Simulation summary

r2SCAN+U gives Pt2CuCaO6 (Immm) a magnetic moment of 0.00 Bohr magnetons per atom.

DFT-HSE06 gives Sn3CsSiB7N7F11 (P1) a high-frequency dielectric constant of 2.51, a lowest optical phonon frequency ω_opt(Γ) of 3 cm⁻¹ and a highest zone-centre phonon wavenumber with the longitudinal-optical (LO) correction of 1550 cm⁻¹.